DFT results

clean β-Si₃N₄(101̄0) surface, surface N atom (bonded to 3 Si; 2.0 Å below the adsorbate-free surface's top heavy atom; N-Si 1.73 to 1.75 Å) beside intact adsorbed O3, coverage 0.76 per nm² by HSE06 ΔSCF on r2SCAN+rVV10 geometries (remark: its lab check passed, but had no case like this; a bond of the surface opens) -> N 1s binding energy (referenced to the vacuum level of the adsorbate-free surface, calibrated to one measured line) 403.20 eV, N 1s BE shift from the substrate signal -0.39 eV
monoclinic HfO₂(010) slab contacted on both sides by TiN(001), N atom (bonded to 6 Ti at 2.02 to 2.15 Å; 3.0 Å from the defect's centre; 2.1 Å into the electrode from the electrode's outer plane) at C on N's site (in the electrode's outer plane) in a stack by r2SCAN ΔSCF (remark: atoms' shifts narrowly missed their lab check; one small model of the interface; the stack has a lower, rebuilt form) -> N 1s BE (vs. E_F, calibrated to one measured line) 397.19 eV, ΔBE of N 1s (reference: mean line inside the electrode, defect absent) 0.16 eV
SiO₂/4H-SiC(112̄0) stack, added N atom (bonded to 3 Si at 1.78 to 1.79 Å; 2.5 Å into the 4H-SiC from the interface) at N on C's site with added H (charge 0; 2.1 Å into the 4H-SiC from the interface) in a stack by HSE06 ΔSCF (remark: atoms' shifts narrowly missed their lab check; one small model of the interface) -> N 1s core-electron binding energy (CEBE) from the 4H-SiC VBM, with one-line calibration to experiment 395.96 eV
α-cristobalite SiO2(101) with 4.9 single silanols per nm², N atom (in a molecule with no bond to the surface; bonded to 2 C and Mo; one of 4 alike) of intact adsorbed Mo(NMe2)4, coverage 0.61 per nm² by r2SCAN ΔSCF on r2SCAN+rVV10 geometries (remark: its lab check passed, but had no case like this) -> N 1s binding energy (referenced to the vacuum level of the adsorbate-free surface, calibrated to one measured line) 403.15 eV